First-principles data

With MACE-MPA-0 (machine-learned potential), we obtain for Ca3Li3SbPAs in P-6 a formation enthalpy of -0.98 eV/atom.
With DFT-PBEsol, we obtain for TaAlSr2Se6 in #12 a formation enthalpy of -1.15 eV/atom.
Calculations on ZrAl2SrO6 in #121 with DFT-r2SCAN yield a formation enthalpy of -3.35 eV/atom.
Calculations on AlB2-type CrB2 in P6/mmm with BLYP (remark: not the ground state; doubtful) yield a formation enthalpy of -0.23 eV/atom. Measurements on it find a formation enthalpy of -31 kcal/mol (C32, hexagonal).
With vdW-DF-cx, we obtain for SnGeO2 in #36 a formation enthalpy of -1.29 eV/atom.
Calculations on Co4Zr4Sb3As in #215 with PET-OMat-S (machine-learned potential) yield a formation enthalpy of -0.77 eV/atom.
With MACE-MPA-0 (machine-learned potential), we obtain for ZrHf3O8 in #1 a formation enthalpy of -3.66 eV/atom.
With PET-OMat-S (machine-learned potential), we obtain for Hf2CN in #12 (C2/m configuration) a formation enthalpy of -1.47 eV/atom.
Calculations on AuBO2 in #156 with DFT-r2SCAN yield a formation enthalpy of -0.93 eV/atom.
Calculations on Mg2Na2CO in #160 with DFT-r2SCAN (remark: doubtful: it includes the strain energy of another functional's geometry) yield a formation enthalpy of -0.32 eV/atom.
Calculations on NbTaSb2 in #44 with revPBE yield a formation enthalpy of 0.02 eV/atom.
With r²SCAN+rVV10, we obtain for rock-salt germanium selenide (remark: doubtful: it includes the strain energy of another functional's geometry) a formation enthalpy of -0.14 eV/atom. Measurements on GeSe (Pnma) find a formation enthalpy of -50.3 kJ/mol (298.15 K).
With rSCAN, we obtain for WTaSe4 in #164 (remark: doubtful: it includes the strain energy of another functional's geometry) a formation enthalpy of -0.76 eV/atom.
Calculations on Zn3InMnO6 in Cm with PBE+U yield a formation enthalpy of -1.87 eV/atom.
With DFT-PBEsol, we obtain for Sn2Ge3S5 in #12 a formation enthalpy of -0.33 eV/atom.
Calculations on Hf2ZrTiO8 in P-42m with DFT-PBE yield a formation enthalpy of -3.37 eV/atom.
With DFT-PBE, we obtain for NiInK2P2 in #64 a formation enthalpy of -0.26 eV/atom.
Calculations on Sn2CuAu in #156 with r²SCAN+D3(BJ) (remark: doubtful: it includes the strain energy of another functional's geometry) yield a formation enthalpy of -0.08 eV/atom.
Calculations on AlTaN2 in #174 with LAK (remark: doubtful: it includes the strain energy of another functional's geometry) yield a formation enthalpy of -0.80 eV/atom.
With DFT-PBEsol, we obtain for AlInSc3N5 in #8 (remark: doubtful: it includes the strain energy of another functional's geometry) a formation enthalpy of -1.67 eV/atom.
Calculations on Cu2La in #191 with PET-OMat-S (machine-learned potential) yield a formation enthalpy of -0.23 eV/atom.
With RPBE, we obtain for NbTaTl6O8 in #38 a formation enthalpy of -1.62 eV/atom.
With DFT (LDA), we obtain for Al2Se2Te in #166 (remark: doubtful: it includes the strain energy of another functional's geometry) a formation enthalpy of -0.64 eV/atom.
Calculations on NbZrSi2 in #26 with DFT-PBEsol (remark: doubtful: it includes the strain energy of another functional's geometry) yield a formation enthalpy of -0.82 eV/atom.
With DFT-PBE, we obtain for SnHfO4 in #65 a formation enthalpy of -2.51 eV/atom.
Calculations on BaTi2HfO6 in P4/mmm with DFT-PBE yield a formation enthalpy of -2.69 eV/atom.
With DFT (LDA), we obtain for Mo2SSe3 in #156 (remark: doubtful: it includes the strain energy of another functional's geometry) a formation enthalpy of -0.85 eV/atom.
Calculations on MnCo2NiAl4 in Cmmm (Cmmm order with 43% unlike pairs) with SevenNet-l3i5 (machine-learned potential) yield a formation enthalpy of -0.58 eV/atom.
Calculations on WBa3Se6 in #225 with rSCAN (remark: doubtful: it includes the strain energy of another functional's geometry) yield a formation enthalpy of -1.27 eV/atom.
With LAK, we obtain for Ti2SiGe in #47 a formation enthalpy of -0.38 eV/atom.
Calculations on Al10MoW in #149 with MACE-MPA-0 (machine-learned potential) yield a formation enthalpy of -0.20 eV/atom.
With DFT-PBEsol, we obtain for Al3In3LuMg in #115 a formation enthalpy of -0.14 eV/atom.